Q: What does transition-state theory on r2SCAN+rVV10 (no better than guessing on published processes) give for the initial uptake of MoCl5 after the inhibitor pentanenitrile (100 Pa; a full layer wherever it stays) on bare tungsten(110) versus amorphous SiO2, OH coverage 4.1 nm⁻² (under 10 Pa of precursor) (remark: this method missed its lab check on sticking probabilities; first steps on ideal surfaces, not a film's selectivity; one patch of a glass that a learned potential made; the limits are for a further step that takes 1 s or no time; the slab has a lower form; this approach missed its lab check on selectivity; uptake on SiO2 may be too low; uptake on W(110) is rough)?
A: The lower limit of log10 of the uptake rate on W(110) over that on SiO2 (400 °C) is 0.2, the lower limit of log10 of the uptake rate on W(110) over that on SiO2 (550 °C) is -2.3, the upper limit of log10 of the uptake rate on W(110) over that on SiO2 (400 °C) is 1.8 and the upper limit of log10 of the uptake rate on W(110) over that on SiO2 (550 °C) is 2.2.